First-principles data

| crystal | symmetry | method | remark | ΔE_f [eV/atom] |
|---|---|---|---|---|
| ordered PbHg2Se1.5S1.5 | P1 | HSE06 | doubtful: it relaxed to a cell whose proportions differ from the given one's by over 8% | -0.31 |
| Sr3ZnO | Pm-3m | PBEsol | - | -1.11 |
| HfTaSi2O7 | C2 | HSE06 | - | -2.65 |
| Hf3Ta2NbC6 | P-3m1 | r2SCAN | - | -0.97 |
| Ta2ZrWC3 | R3m | r2SCAN | - | -0.59 |
| chalcopyrite CdSnSb2 | - | HSE06 | - | -0.10 |
| Fe2CoGe | F-43m | AM05 | - | -0.22 |
| LaCu2GeSi | I4mm | HSE06 | - | -0.63 |
| K2HfNbO6 | Fm-3m | HSE06 | doubtful: it includes the strain energy of another functional's geometry | -2.50 |
| Ge3InGaTe6 | R3m | HSE06 | doubtful: it includes the strain energy of another functional's geometry | -0.16 |
| HfRhPtZn | I-4m2 | r2SCAN | - | -0.94 |
| Nd2Ir3Pt | R-3m | MACE-MPA-0 (machine-learned potential) | - | -0.77 |
| GaSiIO6 | P312 | r2SCAN+rVV10 | - | -1.38 |
| Ba2LuO3Cl | P4/nmm | MACE-MPA-0 (machine-learned potential) | - | -3.12 |
| Ca2SnSe2S2 | Pbam | HSE06 | - | -1.47 |
| Pt4AgCu5 | Pmmm | optB88-vdW | doubtful: it includes the strain energy of another functional's geometry | -0.07 |
| WTaPd4 | P4/mmm | r2SCAN | - | -0.18 |
| Ba2ScAsS6 | Fm-3m | SCAN | doubtful: it includes the strain energy of another functional's geometry | -1.42 |
| Sn2Si3C4Ge | P3m1 | OFR2 | doubtful: it includes the strain energy of another functional's geometry | 0.42 |
| Mg2Sc2Cu4B | I4/mmm | r2SCAN | - | -0.04 |
| Sn4S7O | P1 | PBEsol | - | -0.42 |
| ordered ZrCuSiAs0.5P0.5 | P4mm | HSE06 | - | -0.78 |
| CuC2N3 | Cmcm | HSE06+D3(BJ) | - | 0.37 |
| Mg3TaRh4 | R-3m | LDA | - | -0.60 |
| TiNbMoN3 | Cm | BLYP | doubtful: it includes the strain energy of another functional's geometry | -0.93 |
| LaTiAu2Ga | I-4m2 | r2SCAN | - | -0.63 |
| Y4SiSeS2 | P2/m | rSCAN | doubtful: it includes the strain energy of another functional's geometry | -1.94 |
| Cs3RbTeHI | I4mm | PET-MAD-S 1.6+D3(BJ) (machine-learned potential) | - | -1.15 |
| CaYZn4 | Immm | rev-vdW-DF2 | - | -0.37 |
| RbBr2 | C2/m | PET-MAD-S 1.6 (machine-learned potential) | - | -1.50 |
| Au3Ag3Sn2 | P-6m2 | r2SCAN+rVV10 | - | -0.02 |
| CaNiF6 | R-3 | PBEsol | - | -2.39 |